Simulation summary

crystal  symmetry  case  functional  result
BaIr$_{4}$Sb$_{12}$ (100)  Im$\bar{3}$, No. 204  slab: large  RPBE  *OH adsorption energy ΔE from RPBE -0.34 eV; *OOH adsorption energy ΔE from RPBE 3.05 eV; E$_{ads}$(OH) − E$_{ads}$(OOH) (RPBE) -3.39 eV
bixbyite-type N$_{2}$OZr$_{2}$  Ibca, No. 73  neutral vacant N site, N-rich  r²SCAN  ΔE$_{f}$ 3.92 eV
Li14Pt3Au2B10C10  R-3m  no spin  r²SCAN+D4  volume per atom 9.3 Å3/atom
Nb$_{3}$V (111)  Fm$\bar{3}$m, No. 225  -  r²SCAN+rVV10  work function Φ 3.82 eV
Be$_{6}$CdH$_{12}$  R$\bar{3}$, No. 148  -  r²SCAN+rVV10  volume per atom 9.7 Å3/atom
Nb$_{11}$RuSi$_{24}$  C222, No. 21  -  r²SCAN  modulus of rigidity 149 GPa; Young's modulus (Y) 352 GPa
O$_{42}$Sn$_{27}$Ti  R3, No. 146  -  rev-vdW-DF2  volume per atom 17.3 Å3/atom
AlMn$_{6}$Sn$_{5}$Zr  P$\bar{6}$m2, No. 187  -  r²SCAN  lowest antisite pair formation energy 0.06 eV